{"formula": "isolated neutral B–Fe atom pair", "case": "lowest electronic state found, classical scattering, repulsive part of the potential, vs. center-of-mass energy", "xc": "scalar-relativistic MP2", "remark": "not checked against measurements; far from CCSD(T), as second order isn't enough", "transport cross section at 100 eV [Å²]": 1.71, "transport cross section at 300 eV [Å²]": 0.979, "transport cross section at 1000 eV [Å²]": 0.430, "transport cross section at 3000 eV [Å²]": 0.174}
{"formula": "Ru(0001) with a quarter monolayer of atomic oxygen adsorbed at hcp hollows in a (2×2) arrangement", "case": "Ti atom (bonded to 4 Cl, and to O and Ru of the surface) of intact adsorbed TiCl4, at a coverage of 0.99/nm²", "xc": "r2SCAN ΔSCF on r2SCAN+rVV10 geometries", "remark": "its lab check passed, but had no case like this; partly dissociated, with a bond stretched by over 18%; its calibration, in a metal, may not carry over; at best metastable, as a reacted form is lower; a bond of the surface opens; less sure for a transition metal in a compound", "BE(Ti 2p3/2) relative to the Fermi edge with single-line experimental calibration [eV]": 455.48}
{"formula": "CF₃⁻ + CF₃CH₂ fragmentation channel in DEA to gaseous CF₃CH₂CF₃", "case": "parent molecule: 1,1,1,3,3,3-hexafluoropropane", "xc": "ωB97M-V//ωB97X-D3(BJ)", "remark": "not checked against measurements", "thermochemical threshold Eth(0 K) [eV]": 2.40}
{"formula": "aqueous [Fe(H₂P₂O₇)(H₂O)₄]⁺ ion", "case": "octahedral, sextet, ligand bound by 2 phosphoryl O, protonated at phosphoryl O ×2; ligand, in any protonation state: pyrophosphate", "xc": "ωB97M-V/SMD//B3LYP-D4 with no outer waters", "Wiberg bond order from Fe to the ligand's phosphoryl O": 0.37, "min. Fe–O(aqua) Wiberg bond order (WBO)": 0.22, "highest WBI among the Fe–H2O bonds": 0.23}
{"formula": "dissociative attachment of a free electron to an isolated NiI molecule to form Ni⁻ and I", "xc": "r2SCAN-D4//ωB97X-D3(BJ)", "remark": "not checked against measurements; includes a large, rough spin-orbit shift", "thermochemical threshold Eth(0 K) [eV]": 1.83}
{"formula": "unimolecular gas-phase decomposition of Al(OAc) to Al + OAc", "xc": "PBE0-D3(BJ)//ωB97X-D3(BJ)", "remark": "not checked against measurements", "BDE at 0 K [eV]": 5.12}
{"formula": "wurtzite GaN", "sg": "#186", "case": "V(N)–Mg(Ga) pair, charge +1, spin 1/2, about Cs symmetry, nucleus: Ga with 3 N at 1.89 Å, 3.55 Å from the atom with the most spin", "xc": "DD-PBE0 on HSE06 geometries", "remark": "this charge is never the stable one; the isotropic part lacks core polarization", "gallium-69 contact hyperfine constant [MHz]": -3.12, "⁶⁹Ga anisotropic hyperfine parameter b (A∥ = a + 2b) [MHz]": 22.9}
{"formula": "low-density amorphous structure of InGaZnO₄ at 5.53 grams per cubic centimetre", "case": "O atom (bonded to 1 In, 1 Ga and 1 Zn at 1.91 to 2.04 Å), quenched sample no. 6, free of defects", "xc": "DFT-r2SCAN", "remark": "such values missed their lab check; a learned potential made the glass; the sign means little, as η is near 1", "C_Q(¹⁷O) [MHz]": 4.46, "quadrupole asymmetry parameter η": 0.91}
{"formula": "the reaction Al(CH3)2Cl* → Al(CH3)Cl* + CH3* on Al/Co-terminated CoAl(110)", "xc": "optB88-vdW//rev-vdW-DF2", "remark": "this method puts whole depositions too far uphill", "surface reaction energy ΔE, each adsorbate in its own cell [eV]": -0.47}
{"formula": "amorphous In-Ga-Zn-O (In:Ga:Zn = 1:1:4)", "case": "Ga atom (bonded to 4 O; 3.81 Å from the defect) (the lower in coupling of 2 such) at interstitial H (charge -1; as H on metal; nearest metals Zn at 1.6 Å, Zn at 1.7 Å, Zn at 2.9 Å, Ga at 3.2 Å and In at 3.5 Å)", "xc": "DFT-r2SCAN", "remark": "such values missed their lab check; a learned potential made the glass; usually not the lowest form at this charge; includes a lasting rearrangement of the glass", "⁷¹Ga quadrupole coupling C_Q (eQV_zz/h) [MHz]": -18.8, "quadrupole asymmetry parameter η": 0.30}
{"formula": "F atom loss from gaseous ZrFCl to form ZrCl", "xc": "PBE0-D3(BJ)//ωB97X-D3(BJ)", "remark": "not checked against measurements; a ground state's spin is unsure", "BDE at 0 K [eV]": 6.65}
{"formula": "non-crystalline HfO₂ layer over a non-crystalline InGa₃Zn₂O₈ underlayer", "case": "Hf atom (bonded to 7 O at 2.02 to 2.64 Å; 0.8 Å into the amorphous HfO2 from the interface) in a stack", "xc": "DFT-HSE06", "remark": "one small model of the interface", "q_Hf (IAO, ground state) [e]": 1.55}
{"formula": "gas-phase reaction PMe2 → PMe + Me", "xc": "PBE0-D3(BJ)", "d_reactant(P-C), leaving ligand [angstrom]": 1.839, "Wiberg-Mayer bond order to the leaving group (total)": 1.02, "inverse compliance constant of the breaking bond [N/m]": 285, "Σq_Bader over the atoms of the leaving ligand, reactant state [e]": -0.51, "electronic dissociation energy with fragments kept at their geometries in the reactant [kJ/mol]": 334}
{"formula": "CH₂* + O* → CH* + OH* step on the (111) surface of Mo", "xc": "harmonic transition-state theory on optB88-vdW//rev-vdW-DF2", "remark": "the same calculation in rev-vdW-DF2 missed its lab check on barriers", "lg(kf/s⁻¹) at 200 °C, site-normalised, unit coverages": 5.5, "lg(kf/s⁻¹) at 300 °C, site-normalised, unit coverages": 6.7, "lg(kf/s⁻¹) at 400 °C, site-normalised, unit coverages": 7.6, "300 °C reverse rate constant per site at unit coverages, log10(k/s⁻¹)": 8.2}
{"formula": "single Co atom on freestanding 1H-MoSe₂ monolayer with one Se vacancy in the top Se layer", "case": "as adsorbed, bottom-side approach", "xc": "r2SCAN+rVV10", "remark": "this method missed its lab check", "vertical displacement from the sheet midplane, upward positive [angstrom]": -2.70}
{"formula": "NiAl", "sg": "#221", "case": "N bound to the Ni vacancy, N coordinated by 1 Ni and 4 Al, vacancy formation energy included, N from NH₃ releasing H₂, removed Ni referenced to elemental Ni", "xc": "DFT-r2SCAN", "remark": "not checked against measurements", "solution energy E_sol excluding zero-point energy [eV]": 2.58, "solution energy E_sol including zero-point energy [eV]": 2.15}